We ran r²SCAN on ScCrH2 in Pmmm (+2% uniaxial strain along [001]) and found that its N(E) within ~0.2 eV of E$_{F}$ is 0.298 states/eV per atom, its average v$_{F}$ is 3.601 10⁵ m/s, its spin polarization ratio near the Fermi energy is -3.67 % and its largest local magnetic moment (spin contribution) is 2.889 Bohr magnetons.
When Cd$_{3}$In$_{2}$O$_{6}$ in R3m, #160 is calculated with mBJ, the directionally averaged hole effective mass (harmonic mean) is 1.339 m0.